Computed values

## rhombohedral YOF (R-3m), calcium replacing yttrium (Ca(Y))
DD-RSH-CAM results
remark: the host's gap may be too wide; this method missed its lab check
transition level above valence band (+1/-1): 2.61 eV
transition level below conduction band (+1/-1): 5.92 eV

## Si, cobalt interstitial defect complexed with a substitutional zinc impurity (Coᵢ–Zn(Si)), net spin 0 μB at charge +1 and 1 μB at charge 0
HISS results
remark: may be a broken-symmetry spin state; the spin is unsure; this method missed its lab check
transition level above valence band (+1/0): 0.19 eV
transition level below conduction band (+1/0): 1.23 eV

## HfZrO₄ (Pc), hydrogen interstitial defect complexed with scandium replacing hafnium (Hᵢ–Sc(Hf)), an ordered alloy, in its lowest form at each charge
hybrid DFT (HSE06) results
remark: not checked against measurements
transition level above valence band (0/-2): 4.23 eV
pressure coefficient of the transition level's height above the valence band (0/-2): 7 meV/GPa
pressure coefficient of the transition level's depth below the conduction band (0/-2): 3 meV/GPa

## tetragonal PbTiO₃ (P4mm), palladium interstitial defect (Pdᵢ)
G0W0@r²SCAN + r²SCAN relaxation energies results
remark: a lower state may be missing; less sure for a partly filled d or f shell; a charge may not be stable; the host's gap is unsure; not converged with the cell's size; not checked against measurements
transition level above valence band (+1/0): 2.22 eV

## B-Ta2O5 (C2/c), B on O's site, on the 8f site with 2 Ta neighbours at a mean 1.92 Å
G0W0@r²SCAN + r²SCAN relaxation energies results
remark: a charge may not be stable; the host's gap is unsure; the carriers probably lie mostly on the host's atoms; a doubtful quasiparticle; not converged with the cell's size; not checked against measurements
transition level above valence band (-2/-3): 4.91 eV

## Si₂CN₄ (Aea2), molybdenum interstitial defect (Moᵢ)
G0W0@r²SCAN + r²SCAN relaxation energies results
remark: a lower state may be missing; less sure for a partly filled d or f shell; an unsure finite-size correction; the host's gap may be too narrow; not converged with the cell's size; not checked against measurements
transition level above valence band (+2/+1): 1.72 eV

## MgZn₃Se₄ (P-43m), potassium replacing magnesium (K(Mg)), an ordered alloy
hybrid DFT (HSE06) results
remark: the host's gap may be too narrow; not checked against measurements
transition level above valence band (+1/-1): 0.64 eV
transition level below conduction band (+1/-1): 1.99 eV

## hexagonal La₂O₃, carbon replacing oxygen (C(O)), net spin 0 μB at charge +6 and 1 μB at charge +5, in a metastable form at charge +5
HISS results
remark: it has rearranged away from the named sites; one charge is never the lowest (negative U); an unsure charge correction; this method missed its lab check
transition level above valence band (+6/+5): 3.62 eV
transition level below conduction band (+6/+5): 2.27 eV